the reaction Ru(Me-amd)2(CO)2* + O* → Ru(CH3NC(CH3)NCH2)(Me-amd)(CO)2* + OH* on Ru(10-15), Me-amd: N,N'-dimethylacetamidinate by harmonic transition-state theory on rev-vdW-DF2 (remark: this method missed its lab check on barriers) => log10 of the forward rate constant in s⁻¹ (200 °C, per site at unit coverages) -6.1, log10 of the forward rate constant in s⁻¹ (300 °C, per site at unit coverages) -2.7, log10 of the forward rate constant in s⁻¹ (400 °C, per site at unit coverages) -0.3, log10 of the backward rate constant in s⁻¹ (300 °C, per site at unit coverages) -3.5
CN(ads) → C(ads) + N(ads) on Mo(321) by harmonic transition-state theory on r²SCAN+rVV10//rev-vdW-DF2 (remark: the same calculation in rev-vdW-DF2 missed its lab check on barriers) => log10 of the forward rate constant in s⁻¹ (200 °C) 0.1, log10 of the forward rate constant in s⁻¹ (300 °C) 2.3, log10 of the forward rate constant in s⁻¹ (400 °C) 3.9, log10 of the backward rate constant in s⁻¹ (300 °C, per site at unit coverages) 0.3
reaction Ir(EtCp)(cod)* → Ir(cyclo[CCH2CH2CHCHCH2CH2CH])(EtCp)* + H* on Ir(111) precovered with 0.6 (EtCp) per nm², 1.61 nm² cell, cod: 1,5-cyclooctadiene by harmonic transition-state theory on RPBE//rev-vdW-DF2 (remark: may be too fast, as any rise to the separated fragments isn't counted; the reactant is unbound in this method, so this means little) => log10 of the forward rate constant in s⁻¹ (200 °C) 4.1, log10 of the forward rate constant in s⁻¹ (300 °C) 5.6, log10 of the forward rate constant in s⁻¹ (400 °C) 6.7
bond scission of adsorbed CH3CH(CH3)NH2 that gives CH3C(CH3)NH2* and H* on rhodium (111) by harmonic transition-state theory on RPBE//rev-vdW-DF2 => log10 of the forward rate constant in s⁻¹ (200 °C) 2.0, log10 of the forward rate constant in s⁻¹ (300 °C) 3.9, log10 of the forward rate constant in s⁻¹ (400 °C) 5.2, log10 of the backward rate constant in s⁻¹ (300 °C, per site at unit coverages) 6.1, log10 of the reaction probability per collision from the gas (300 °C) -9.6